First-principles data

Calculations on the (100) surface of Ti2GeSi3 (space group C2) (8.4 Å film) with DFT (PBEsol) yield a surface energy of 1.94 J/m2. With PET-OMat-S (machine-learned potential), we obtain for the (001) surface plane of Pd (5.9-Å-thick slab) a surface energy of 1.49 J/m2. In experiments on Pd (fcc, Fm-3m), the mean surface energy is 2.1 J/m². Calculations on the (001) surface plane of bronze-phase TiO2 (6.3-Å-thick slab) with DFT (LDA) (remark: doubtful: it includes the strain energy of another functional's geometry) yield a surface energy of 0.79 J/m2. Experimentally, TiO2 (rutile, P42/mnm) has a mean surface energy of 2.2 J/m² (surface enthalpy). Calculations on the (11-20) surface plane of Ni2AsBi (space group P-6m2) (7.6-Å-thick slab) with DFT (PBE) (remark: doubtful: it includes the strain energy of another functional's geometry) yield a surface energy of 0.70 J/m2. Calculations on the (11-20) surface plane of In5N2P3 (space group R3m) (3.9-Å-thick slab) with DFT (r2SCAN) yield a surface energy of 0.49 J/m2. With r2SCAN+rVV10, we obtain for the (110) surface of Pb2SSe (space group P4/mmm) (11.9 Å film) (remark: doubtful: it includes the strain energy of another functional's geometry) a surface energy of 0.37 J/m2. With PET-OMAD-S (machine-learned potential), we obtain for the (110) surface plane of TiGeSi (space group Fdd2) (6.4-Å-thick slab) a surface energy of 1.79 J/m2. With DFT (PBEsol), we obtain for the (110) surface plane of Al2NiCo (space group P4/mmm) (6.0-Å-thick slab) a surface energy of 2.08 J/m2.